Computed values

mono-Cl-terminated Si(100)-(2×1) (one Cl bonded to each dimer atom), etch step H(g) → H (on its neighbour Si), with the surface's Si-Si parted (the first reaction of H• near the Si-Si back bond of (*Si)2(*SiCl)SiCl), A = 1.18 nm² per surface cell
functional: r²SCAN+rVV10
zero-point vibrational energy correction to the adsorption energy before reaction: 0.03 eV
zero-point energy correction to the reaction energy, from separated reactants to product: 0.18 eV